Calculated properties

* gas-phase dissociative electron attachment e⁻ + InMeF(dmp) → InF(dmp)⁻ + CH3, dmp: 3-dimethylaminopropyl: PBE0-D3(BJ)//ωB97X-D3(BJ) (remark: not checked against measurements) thermochemical threshold energy at 0 K 1.30 eV
* isolated slab with 8 metal-atom layers built from bulk ferroelectric Pca21 HfO2 in the (111) orientation, polar axis: c, in-plane lattice: relaxed, reference area: as cut, adsorbates: none: r2SCAN+rVV10 (remark: not checked against measurements) mean bond length of O bound to 2 cations (at the polarization's positive face) 2.01 Å, mean Bader charge of O bound to 2 cations (at the polarization's positive face) -1.29 e, mean bond length of O bound to 3 cations (at the polarization's positive face) 2.16 Å, mean Bader charge of O bound to 3 cations (at the polarization's positive face) -1.34 e, mean bond length of O bound to 4 cations (at the polarization's positive face) 2.17 Å, mean Bader charge of O bound to 4 cations (at the polarization's positive face) -1.34 e